Calculated properties

PET-OMat-S (machine-learned potential) predicts that Zn3Cd3S2SeTe3 (Cm) has a transverse speed of sound in a polycrystal of 1.933 km/s and an elastic Debye temperature of 211.3 K.
SevenNet-0 (machine-learned potential) gives Y3Cu4Si2Ge2 (Cm) a transverse speed of sound in a polycrystal of 2.461 km/s and an elastic Debye temperature of 317.8 K.
PET-OMAD-S (machine-learned potential) gives KRbCd2Ir2Cl12 (No. 5) a transverse speed of sound in a polycrystal of 1.365 km/s and an elastic Debye temperature of 149.3 K.
MACE-MPA-0+D3(BJ) (machine-learned potential) gives Mg2Cd2Te3S (Cm) a transverse speed of sound in a polycrystal of 1.675 km/s and an elastic Debye temperature of 178.2 K.
GGA-PBEsol gives FrZnI3 (Cmc21) a transverse speed of sound in a polycrystal of 0.911 km/s and an elastic Debye temperature of 86.46 K.
GGA-PBEsol gives Rh2Ni intermetallic (No. 164) a transverse speed of sound in a polycrystal of 3.527 km/s and an elastic Debye temperature of 501.8 K.
PET-OMat-S+D3(BJ) (machine-learned potential) gives Cs2InBr3Cl2 (No. 8) a transverse speed of sound in a polycrystal of 0.998 km/s and an elastic Debye temperature of 98.25 K.
r²SCAN gives MgHgTeSe (No. 6) a transverse speed of sound in a polycrystal of 1.583 km/s and an elastic Debye temperature of 168.4 K.
PET-OMAD-S (machine-learned potential) gives Cs4BeAsP (No. 160) a transverse speed of sound in a polycrystal of 1.262 km/s and an elastic Debye temperature of 123.2 K.
MACE-MPA-0 (machine-learned potential) gives Nb3V5Pd intermetallic (No. 44) a transverse speed of sound in a polycrystal of 2.230 km/s and an elastic Debye temperature of 303.2 K.
EAM (force field) predicts that W2Pt6CuAg3 intermetallic (No. 107) has a transverse speed of sound in a polycrystal of 1.619 km/s and an elastic Debye temperature of 218.7 K.
GGA-PBEsol predicts that Al3GaSi2O10 (Cm) has a transverse speed of sound in a polycrystal of 5.239 km/s and an elastic Debye temperature of 821.4 K.